Computed values

Q: What does HSE06 give for the Sn–C complex (Sn_In–C_O) in cubic In2O3 (charge 0, spin 1/2, on the In site with 6 O at a mean 2.18 Å, about C1 symmetry, nucleus: In with 5 O at 2.14 to 2.43 Å and 1 C at 2.18 Å, 2.18 Å from the atom with the most spin) (remark: the isotropic part lacks core polarization)?
A: The smallest-magnitude principal component of the indium-115 hyperfine interaction is -220 MHz, the intermediate-magnitude principal value of the ¹¹⁵In hyperfine tensor is -230 MHz and the ¹¹⁵In HFC tensor principal value of greatest magnitude is -236 MHz.